Calculated properties

crystal; symmetry; system; method; result
FeNi3S4; -; sheet; GGA-PBE; "mean nearest-neighbour distance 2.208 Å; thickness d from the bottommost to the topmost atom 2.444 Å; lattice parameter a 5.253 Å; average distance d_avg from Fe to the 4 nearest atoms 2.192 Å; average distance d_avg from Ni to the 4 nearest atoms 2.234 Å"
ordered Sn2.5Ge0.5C2(11-20) surface; R3m, rhombohedral; 3.7 Å thick film; r²SCAN; "mean nearest-neighbour distance 2.114 Å; geometric slab thickness excluding atomic radii 3.433 Å; smallest interatomic separation 2.048 Å"
SrPbCl4; -; (11-20)-oriented slab, approx. thickness: 8 Å, orientation: {110} (parent cubic basis), substitution: Ca for outermost Pb; GGA-PBE; "mean nearest-neighbour distance 2.899 Å; thickness d from the bottommost to the topmost atom 4.993 Å; nearest-neighbour separation between a substitutional atom and the host film 2.748 Å"
monoclinic InSe; -; two-dimensional crystal, 3 monolayers; PBE+D3(BJ); "mean nearest-neighbour distance 2.690 Å; thickness d from the bottommost to the topmost atom 12.18 Å; average interlayer distance d 4.462 Å"